Simulation summary

With optB88-vdW//rev-vdW-DF2, we obtain for the CH3CH2OH adsorbate on Cu(111) (remark: the same calculation in rev-vdW-DF2 missed its lab check on binding energies) a free energy of adsorption with harmonic vibrational contributions at 200 °C and 10 Pa of 0.61 eV, a free energy of adsorption with harmonic vibrational contributions at 300 °C and 10 Pa of 0.84 eV and a free energy of adsorption with harmonic vibrational contributions at 400 °C and 10 Pa of 1.07 eV. Calculations on MoCp2Cl2 adsorbed on Mo(110) with optB88-vdW//rev-vdW-DF2 (remark: the same calculation in rev-vdW-DF2 missed its lab check on binding energies; some starts fell apart, so it may be short-lived) yield a free energy of adsorption with harmonic vibrational contributions at 200 °C and 10 Pa of -1.90 eV, a free energy of adsorption with harmonic vibrational contributions at 300 °C and 10 Pa of -1.61 eV and a free energy of adsorption with harmonic vibrational contributions at 400 °C and 10 Pa of -1.33 eV. Calculations on the AlCl adsorbate on Ni(111) with RPBE//rev-vdW-DF2 (remark: the same calculation in rev-vdW-DF2 missed its lab check on binding energies) yield a free energy of adsorption with harmonic vibrational contributions at 200 °C and 10 Pa of -1.33 eV, a free energy of adsorption with harmonic vibrational contributions at 300 °C and 10 Pa of -1.10 eV and a free energy of adsorption with harmonic vibrational contributions at 400 °C and 10 Pa of -0.87 eV. With optB88-vdW//rev-vdW-DF2, we obtain for SiI3CH2CHCH2 adspecies on the Si-terminated (011) surface of PtSi (cell axes b < a < c) (remark: the same calculation in rev-vdW-DF2 missed its lab check on binding energies) a free energy of adsorption with harmonic vibrational contributions at 200 °C and 10 Pa of -0.47 eV, a free energy of adsorption with harmonic vibrational contributions at 300 °C and 10 Pa of -0.14 eV and a free energy of adsorption with harmonic vibrational contributions at 400 °C and 10 Pa of 0.19 eV. With rev-vdW-DF2, we obtain for adsorbed Al(C2H5)2F on the Al-terminated γ-TiAl(110) surface (remark: this method missed its lab check on binding energies) a free energy of adsorption with harmonic vibrational contributions at 200 °C and 10 Pa of -0.15 eV, a free energy of adsorption with harmonic vibrational contributions at 300 °C and 10 Pa of 0.15 eV and a free energy of adsorption with harmonic vibrational contributions at 400 °C and 10 Pa of 0.44 eV. With r²SCAN+rVV10//rev-vdW-DF2, we obtain for SiF3N(CH3)2 on Ni/Si-terminated NiSi(111) (remark: the same calculation in rev-vdW-DF2 missed its lab check on binding energies) a free energy of adsorption with harmonic vibrational contributions at 200 °C and 10 Pa of 0.53 eV, a free energy of adsorption with harmonic vibrational contributions at 300 °C and 10 Pa of 0.81 eV and a free energy of adsorption with harmonic vibrational contributions at 400 °C and 10 Pa of 1.09 eV. Calculations on Al(CH3CH(CH2)CH3)2(acetylacetonate) adsorbed on RhAl(110) with mixed Al–Rh termination (acac: acetylacetonate) with r²SCAN+rVV10//rev-vdW-DF2 (remark: the same calculation in rev-vdW-DF2 missed its lab check on binding energies) yield a free energy of adsorption with harmonic vibrational contributions at 200 °C and 10 Pa of -0.48 eV, a free energy of adsorption with harmonic vibrational contributions at 300 °C and 10 Pa of -0.12 eV and a free energy of adsorption with harmonic vibrational contributions at 400 °C and 10 Pa of 0.24 eV. Calculations on the RhCl(CO)2 adsorbate on Rh(111) with r²SCAN+rVV10//rev-vdW-DF2 (remark: the same calculation in rev-vdW-DF2 missed its lab check on binding energies; the slab's lower magnetic state isn't used) yield a free energy of adsorption with harmonic vibrational contributions at 200 °C and 10 Pa of -2.73 eV, a free energy of adsorption with harmonic vibrational contributions at 300 °C and 10 Pa of -2.44 eV and a free energy of adsorption with harmonic vibrational contributions at 400 °C and 10 Pa of -2.16 eV.